## S-decorated O vacancy near the interface of amorphous Al2O3 on amorphous InGa3Zn2O8, 0.7 Å from interface 1 on the amorphous Al2O3 side
DFT-r2SCAN results
remark: one site in one model; includes a wider rearrangement of the stack; not checked against measurements
energy required to remove the S atom to a free neutral atom at fixed defect charge +1: 3.40 eV

## S-decorated O vacancy near the interface of amorphous SiO2 on amorphous InGaZnO4, 0.8 Å from interface 1 on the amorphous InGaZnO4 side
DFT-r2SCAN results
remark: one site in one model; not checked against measurements
energy required to remove the S atom to a free neutral atom at fixed defect charge +1: 3.93 eV
energy required to remove the S atom to a free neutral atom at fixed defect charge 0: 5.15 eV

## S-decorated O vacancy near the interface of amorphous Al2O3 on amorphous InGaZnO4, 0.7 Å from interface 2 on the amorphous InGaZnO4 side
DFT-HSE06 results
remark: one site in one model; not checked against measurements
energy required to remove the S atom to a free neutral atom at fixed defect charge +1: 3.84 eV
energy required to remove the S atom to a free neutral atom at fixed defect charge 0: 4.70 eV

## an O vacancy with added S near the interface of amorphous HfO2 on amorphous InGaZn4O7, 0.6 Å into the amorphous InGaZn4O7 from interface 1
DFT-HSE06 results
remark: one site in one model; a nearby site is lower; a lower state of another sort isn't counted; includes a wider rearrangement of the stack; a lower structure may be missing; not checked against measurements
energy required to remove the S atom to a free neutral atom at fixed defect charge +2: 2.84 eV
energy required to remove the S atom to a free atom, with the Fermi level at the VBM of amorphous InGaZn4O7: 6.90 eV
dissociation energy for release of a free S atom, EF at midgap of a-InGaZn4O7: 4.43 eV
S binding energy with EF at the conduction band edge of a-InGaZn4O7 (free-atom reference, positive = bound): 3.77 eV

## an O vacancy with added S near the interface of amorphous HfO2 on amorphous InGaZnO4, 0.8 Å into the amorphous InGaZnO4 from interface 1
DFT-r2SCAN results
remark: one site in one model; includes a wider rearrangement of the stack; not checked against measurements
energy required to remove the S atom to a free neutral atom at fixed defect charge +1: 4.02 eV
energy required to remove the S atom to a free neutral atom at fixed defect charge 0: 4.47 eV

## an O vacancy with added S near the interface of amorphous Al2O3 on amorphous In3GaZn2O8, 0.4 Å into the amorphous In3GaZn2O8 from interface 1
DFT-r2SCAN results
remark: one site in one model; a lower structure may be missing; includes a wider rearrangement of the stack; not checked against measurements
energy required to remove the S atom to a free neutral atom at fixed defect charge +2: 2.17 eV